DFT results

* Ca4GeSeS4 in I4: HSE06 formation energy -1.9 eV per atom
* Na2Ba2O3 in I213: r²SCAN density 4.45 g/cm³, cohesive energy 4.17 eV/atom
* LaPtGe in P$\bar{6}$m2: r²SCAN density 9.78 g/cm³, energy above competing phases 30 meV/atom, cohesive energy 5.67 eV/atom, states at Fermi level 0.74 per eV per atom
* ThBeGe in P63/mmc: GGA-PBEsol phonon-limited resistivity at 300 K along the best direction 10.75 μΩ cm, ratio of the highest to the lowest resistivity by direction 1.34, phonon-limited resistivity at 77 K by Ziman's formula 1.54 μΩ cm, rise of the phonon-limited resistivity with temperature at 300 K 0.393 % per K, Drude lifetime of the electrons at 300 K 44.7 fs, plasma energy in PBEsol 3.05 eV
* Li$_3$TlCl$_6$ in C2/m: r2SCAN, of the electrons alone, at long wavelengths birefringence 0.108, refractive index 1.852
* Rb$_2$P$_3$ in Fmmm: r2SCAN+rVV10 formation energy -0.6 eV per atom
* BaSeO$_3$ in P2$_1$/m: r2SCAN+rVV10 volume 17 Å³ per atom
* CrSeI in P4$_2$/mmc, transition: Curie: r2SCAN fit to orders, mean field mean-field Curie temperature by the fit to orders 352 K
* Cs$_2$LaLuS$_4$ in P$\bar{3}$m1: HSE06 calculated band gap 3.1 eV
* Ba$_4$Ti$_3$GeO$_{12}$ in Amm2, spin-restricted: r2SCAN+rVV10 volume 13 Å³ per atom
* TlHCO2 in Pnna: r²SCAN calculated band gap 3.7 eV
* ordered Rb$_{0.25}$Li$_{0.75}$Cl in C2/m: r2SCAN+rVV10 formation energy -2.1 eV per atom
* CsAuF4 in I-4m2: at 0 K, r2SCAN largest clamped Pockels coefficient r 3.41 pm/V, largest clamped n³r 9.8 pm/V, clamped n³r over the permittivity along the field in the best direction 3.09 pm/V
* CoNiSi$_4$ in P4/mmm: r²SCAN phonon-limited resistivity at 300 K along the best direction in r2SCAN 6.10 μΩ cm, ratio of the highest to the lowest resistivity by direction in r2SCAN 1.14, phonon-limited resistivity at 77 K by Ziman's formula in r2SCAN 0.50 μΩ cm, rise of the phonon-limited resistivity with temperature at 300 K 0.43 % per K, Drude lifetime of the electrons at 300 K in r2SCAN 22.5 fs, plasma energy in r2SCAN 5.84 eV
* WCoP in Pnma: r2SCAN, from the optical spectrum plasma energy of the free electrons 2.66 eV
* KNaAg$_2$Cl$_4$ in P4/mmm: r2SCAN, of the electrons alone refractive index 1.833, birefringence 0.008
* CaMgF$_4$ in Cmc2$_1$: r²SCAN volume 12 Å³ per atom
* Li2Si6O13 in C2: r²SCAN electronic permittivity 2.23
* Mg$_2$IrPt$_2$Zn in P3m1: r²SCAN magnetic moment 0.0 μB per atom
* Be$_2$Al$_2$S$_5$ in C2: GGA-PBEsol (remark: without LO-TO splitting) highest zone-center phonon 590 cm⁻¹
* Pr2Ta2O7Cl2 in C2/m: r²SCAN formation energy -3.3 eV per atom
* CaAl$_2$S$_4$ in I$\bar{4}$: GGA-PBEsol largest longitudinal piezoelectric stress coefficient e 0.69 C/m², largest longitudinal piezoelectric strain coefficient d 20.8 pC/N, largest longitudinal piezoelectric voltage coefficient g 184.3 mV m/N, largest piezoelectric shear coefficient of any cut 66.2 pC/N, hydrostatic piezoelectric coefficient 0.0 pC/N, largest coupling k² of a plate's longitudinal thickness vibration 8.6 %
* jalpaite Ag$_3$CuS$_2$: r2SCAN, of the electrons alone, at long wavelengths refractive index 3.140, birefringence 0.010
* ZrPtP in P-6m2: GGA-PBE magnetic moment 0.0 μB per atom